DFT results

Compound & Space group & Case & Theory & Remark & Result \\
\hline
amorphous indium zinc oxide with an atomic In:Zn ratio of 5:1 & - & In atom (bonded to 6 O at 2.09 to 2.50 Å), melt-quench model no. 6, without defects & r²SCAN & such values missed their lab check, which had only other elements; a learned potential made the glass & quadrupole coupling constant C_Q of ¹¹⁵In -241 MHz; EFG asymmetry parameter η 0.60 \\
rutile SnO2, clean (110) surface & - & ordered monolayer of the thiol C11H24S (R-SH → RS* + H*, R = undecyl, H* on a surface anion), molecular coverage 2.33 nm⁻², 1 per periodic cell & rev-vdW-DF2 & this kind of calculation missed its lab check; sensitive to the slab's thickness; such tilts were far too large & angle between the chain axis and the surface normal 66 ° \\
the reactant complex of the gas-phase insertion Ta(CH3)3Cl2 + SiCl2 → Ta(SiCl3)(CH3)3Cl & - & singlet & ωB97X-D3(BJ) & - & Ta–Cl distance (bond broken in the reaction) 2.47 angstrom; MBO(Ta–Cl) for the bond broken during the reaction 0.69; r_Ta–Si (bond formed during the reaction) 3.68 angstrom; Ta-Si Mayer bond order (bond formed by the reaction) 0.02; r_Si–Cl (bond formed during the reaction) 2.44 angstrom; Si-Cl Mayer bond order (bond formed by the reaction) 0.52 \\
α-cristobalite SiO2(101) with a single-silanol surface concentration of 4.9 × 10¹⁴ cm⁻² & - & reaction O-W(NtBu)2(NMe2)* + H → O-W(NtBu)2(NMeCH2)* + H2 (hydrogen abstraction by a radical; following O-H* + W(NtBu)2(NMe2)2 → O-W(NtBu)2(NMe2)* + HNMe2; the grafted W is bonded to one O of the surface), simulation cell of area 1.63 nm² & rev-vdW-DF2//r2SCAN+rVV10 & not checked against measurements; no other adsorption site was searched & E_ads before reaction (negative = bound) -0.08 eV \\
a shorted capacitor of tetragonal (P4mm) BaTiO3 (001) between Cr(001) electrodes & - & 16 cation planes thick, ending in TiO2 below and BaO above, bcc Cr strained to fit the film, abrupt single-domain model, polarized away from the top interface & LDA on r2SCAN+rVV10 geometries & not checked against measurements; carriers spilled into the film in r2SCAN+rVV10, so barriers and fields reflect a pinned band edge, not the interface & out-of-plane electric field in the film (negative when opposite to the polarization) 1.5 MV/cm \\
orthorhombic ZrSi2 & Cmcm, No. 63 & vacancy-mediated Pt diffusion, on Zr's site, paired with a Zr vacancy, axes c < a < b & r²SCAN & this method missed its lab check & Ea for diffusion at constant cv 3.34 eV \\
slab model of the monoclinic Hf0.5Zr0.5O2 (011) surface (P21/c, free-standing, 8 cation layers) & - & alternating Hf and Zr planes, 3 HF adsorbed per 38 Å² cell on each surface & r2SCAN on r2SCAN+rVV10 geometries & not checked against measurements & surface energy per unit area (mean of both faces, relative to the crystal and free HF at 0 K) -0.96 J/m^2; ΔE vs. bulk m-phase (P21/c) and free HF at 0 K -282.0 meV per cation; reaction energy per HF taken up by the bare film (negative if exothermic) -2.055 eV \\
hexagonal Ta2AlC & P63/mmc, No. 194 & interstitial vanadium diffusion & r²SCAN & - & magnetic moment of V at the transition state 1.78 Bohr magnetons; V_rel (saddle point) 14.3 Å^3; minimum V-Al distance at the transition state 2.42 angstrom; minimum V-Ta distance at the transition state 2.60 angstrom \\
O vacancy near the interface of HfO2/SiO2 on Si(001) (model 2) & - & second SiO2/HfO2 interface (3), 0.6 Å into the amorphous SiO2, mixed site with 1 Hf and 1 Si bonds & HSE06 & one site in one model; one charge is only metastable; a nearby site is lower; a lower state of another sort isn't counted; this method missed its lab check; includes rebonding & ΔQ = (Σ mi ΔR_i²)^½ between charge states +2 and 0 16.9 amu^½ Å \\
amorphous In-Ga-Zn oxide (In:Ga:Zn = 1:3:6) & - & Ga atom (neighbours O at 1.83, 1.85 and 1.92 Å; H at 1.58 Å; nearest metal Ga at 2.94 Å; 1.58 Å from the defect) at an O vacancy holding one H (charge -1; as H on metal; the missing O was bonded to 1 Ga and 3 Zn; nearest metals Ga at 1.8 Å, Zn at 2.0 Å, Zn at 2.0 Å, Zn at 2.6 Å and In at 3.3 Å) & r2SCAN ΔSCF & not checked against measurements; a learned potential made the glass; it may ionize in a larger cell; metals trap two of the electrons, and in HSE06 such forms are almost never as stable as charge +1; without the cell's charged background, about 0.2 eV higher per unit of positive charge & Ga 2p core-level binding energy shift relative to the Ga average in the defect-free film 0.05 eV \\
the aqueous conversion of [Hf(C5H7NO4)(OH)2(H2O)2] (distorted pentagonal bipyramidal, singlet, ligand bound by 1 amine N and 2 carboxyl O) to [Hf(C5H8NO4)(OH)3(H2O)] (octahedral, singlet, ligand bound by 2 carboxyl O, protonated at amine N) & - & balanced by liquid water; ligand, in any protonation state: L-glutamate & LC-ωPBE-D3(BJ)/SMD//B3LYP-D4 with no outer waters & not checked against measurements & standard Gibbs free energy change at 25 °C 4.0 kJ/mol \\
N vacancy with 2 H atoms added near the interface between Al2O3 and GaN(0001) & - & at a depth of 1.5 Å in GaN, measured from interface 1 between its Ga face (0001) and Al2O3 & r²SCAN & one site in one model; the passivant doesn't stay bonded at the defect; the defect moves or rebonds away from this site; includes a wider rearrangement of the stack; its depth differs with its charge; the same calculation in HSE06 missed its lab check & +5/+3 CTL relative to the GaN VBM 0.76 eV; +3/+1 CTL relative to the GaN VBM 1.24 eV \\